Calculated properties

[transition-state theory on r2SCAN+rVV10] β-Si₃N₄(0001) surface with 6.0 NH₂ groups and 6.0 NH groups per nm², etch step (*N)2(*NH)Si(OH) + HF(g) + H2O(g) → (*N)2(*NH)SiF + H2O(g) + H2O(g) (HF replacing OH, with H2O as the proton's relay), 1.50 nm² cell (remark: this method missed its lab check on barriers; a higher saddle may lie on the way): log10 of the elementary-step rate constant in s⁻¹ from the adsorbed state at T = 25 °C = -15.1, log10 of the elementary-step rate constant in s⁻¹ from the adsorbed state at T = 250 °C = -3.8, log10 of the elementary-step rate constant in s⁻¹ from the adsorbed state at T = 600 °C = 2.2
[r2SCAN+rVV10] 2×1 reconstruction of the clean Si(001) surface, reaction Ge2H6(g) → Ge2H5* + H* (dissociative adsorption) at neighbouring atoms of two dimers in one row (bare Si and bare Si), 2.36 nm² cell: Ge–Si distance for the bond formed in the reaction, in the product = 2.38 angstrom, H–Si distance for the bond formed in the reaction, in the product = 1.50 angstrom
[r2SCAN+rVV10 + harmonic transition-state theory on rescaled r2SCAN geometries and vibrations] AlRu (No. 221), Oᵢ diffusion (remark: not checked against measurements): log10 of the diffusion coefficient in m²/s at 100 °C = -30.3, log10 of the diffusion coefficient in m²/s at 400 °C = -19.6, log10 of the diffusion coefficient in m²/s at 800 °C = -14.6, diffusion Ea (local Arrhenius slope, 400 °C) = 1.78 eV, log10 of the diffusion pre-exponential factor D0 (m²/s) at 400 °C = -6.2
[optB88-vdW//rev-vdW-DF2] Mo(NH₂)(CO)₂* dissociation to Mo(NH₂)(CO)* + CO* on β-Mo₂N(001) (Mo/N termination) (remark: the same calculation in rev-vdW-DF2 missed its lab check; the surface itself rearranges): energy barrier for the surface reaction from the adsorbed initial state = 0.96 eV
[harmonic transition-state theory on RPBE//rev-vdW-DF2] elementary step W(OH)F₄* + * → WF₄* + OH* on W(110): log₁₀ of the forward rate constant kf (s⁻¹) at 200 °C = 9.8, log₁₀ of the forward rate constant kf (s⁻¹) at 300 °C = 10.2, log₁₀ of the forward rate constant kf (s⁻¹) at 400 °C = 10.5, base-10 logarithm of the per-site reverse rate constant in s⁻¹ at 300 °C and unit coverages = 6.4
[rev-vdW-DF2] 5-layer WSe₂ with AbA CaC AcA CbC BcB stacking, sites lettered from the bottom, anions in capitals (remark: not checked against measurements): interlayer distance between the facing atomic planes of layers 1 and 2 from the bottom = 3.187 angstrom, interlayer distance between the facing atomic planes of layers 2 and 3 from the bottom = 3.179 angstrom, interlayer distance between the facing atomic planes of layers 3 and 4 from the bottom = 3.187 angstrom, interlayer distance between the facing atomic planes of layers 4 and 5 from the bottom = 3.177 angstrom
[rev-vdW-DF2] splitting of chemisorbed SiBrI into adsorbed SiI and a bromine adatom on Si-terminated MoSi₂(112) with the tetragonal structure: Br–Si distance in the transition state, breaking bond = 2.45 angstrom, TS imaginary mode frequency with a frozen slab (absolute value) = 32 cm-1, Q_ads^TS (Bader, net) = -0.32 e, change in forward activation energy on including zero-point energy = -0.01 eV
[HSE06 on r2SCAN geometries] amorphous 4:2:3 indium-gallium-zinc oxide, Ga atom (bonded to 4 O at 1.81 to 1.87 Å) (the lower in coupling of 2 such), defect-free, quenched sample 1 (remark: such values missed their lab check; a learned potential made the glass; the sign means little, as η is near 1): ⁷¹Ga NMR quadrupolar coupling parameter C_Q = -13.3 MHz